crystal	symmetry	theory	remark	net moment [μB per atom]
orthorhombic BiCd2O2(AsO4)	Cmc21	DFT (PBEsol)	-	0.00
Ba2TbNbO6	I4/m	DFT (r2SCAN)	4f moments left out	0.00
orthorhombic Sr2Cu3O5	Cmmm	DFT (r2SCAN)	-	0.00
trigonal TlTiSbO6	P312	DFT (r2SCAN)	-	0.00
monoclinic Ba8Co7O21	Cc	r2SCAN+U	the magnetic order is undecided	0.00
rhombohedral CaGa2Sb2	R-3m	DFT (r2SCAN)	-	0.00
rhombohedral Ba4LaO5	R-3m	DFT (r2SCAN)	-	0.00
triclinic ordered In0.125Al0.875Si2O6	P1	r2SCAN+rVV10	-	0.00
rhombohedral Bi6O8Te	R-3	hybrid DFT (HSE06)	-	0.00
orthorhombic Mn5Al	Cmmm	DFT (r2SCAN)	the magnetic order is undecided	0.33
tetragonal LaNi2Ge2	I4/mmm	DFT (r2SCAN)	-	0.00
hübnerite (MnWO4)	-	r2SCAN+U+rVV10	-	0.00